rhombohedral molybdenum disulfide, point defect Bi(S), Wyckoff 3a site, 3-fold coordinated by Mo, mean neighbour distance 2.40 Å | r2SCAN+rVV10 | Bader charge of the Bi atom (defect charge 0): 0.48 e | Bader charge of the Bi atom (defect charge -1): 0.35 e
silicon carbodiimide nitride in #41, point defect Bi(C) | DFT (r2SCAN) | Bader charge of the Bi atom (defect charge -1): 1.36 e | Bader charge of the Bi atom (defect charge -2): 0.94 e | Bader charge of the Bi atom (defect charge -3): 1.14 e
clean GaAs (110), neutral Bi atom on As's site, slab model with a 1.35 nm² lateral cell | r2SCAN+rVV10 | Bader charge of the Bi atom (in the top atomic layer): -0.17 e | Bader charge of the Bi atom (in the second atomic layer): -0.34 e | Bader charge of the Bi atom (in the third atomic layer): -0.37 e | Bader charge of the Bi atom (in the fourth atomic layer): -0.35 e | Bader charge of the Bi atom (in the sixth atomic layer): -0.37 e
rock-salt PbSe in Fm-3m, Bi on Pb's site | r2SCAN+rVV10 | Bader charge of the Bi atom (defect charge +1): 1.17 e